{"compound": "ordered Sc0.4In0.2Al0.4N", "space_group": "R3m, no. 160", "system": "R3m-ordered, unlike-pair fraction 25%", "method": "vdW-DF-cx", "remark": "doubtful: it includes the strain energy of another functional's geometry", "relative energy taking the R-3m atomic ordering with 0% unlike-species pairs as zero [meV per atom]": -18.45}
{"compound": "BiSbTe3", "space_group": "R3m, no. 160", "method": "r2SCAN+D3(BJ)", "remark": "doubtful: it includes the strain energy of another functional's geometry", "relative energy taking the R-3m atomic ordering with 0% unlike-species pairs as zero [meV per atom]": 1.030}